First-principles data

Crystal	Space group	System	Method	Volume that one added Cd atom takes up [Å³]	Change of the cell's net moment with one Cd atom added [μB]
Mg4Te3S	#25	interstitial cadmium atom	r²SCAN+rVV10	30.5	0.00